SevenNet-l3i5 (machine-learned potential) run on tetragonal SrAgCuSi2 (I-4m2) finished: lowest optical phonon at the zone centre (negative if imaginary) = 71.07 cm⁻¹
PBEsol run on scheelite-type HfGeO4, uniaxial strain ∥ [100]: +2.4%, transverse dimensions constant finished: lowest optical phonon at the zone centre (negative if imaginary) = 132.1 cm⁻¹, mean electronic relative permittivity = 4.806, long-wavelength refractive index (mean over directions) = 2.192
SevenNet-0 (machine-learned potential) run on tetragonal Ba3MgN2O (P4/mmm) finished: lowest optical phonon at the zone centre (negative if imaginary) = -53.98 cm⁻¹
r²SCAN run on trigonal Li2TiF6 (P-31m), strained +1.12% in shear between [0001] and [1-100] finished: lowest optical phonon at the zone centre (negative if imaginary) = 181.2 cm⁻¹, mean electronic relative permittivity = 2.461, long-wavelength refractive index (mean over directions) = 1.569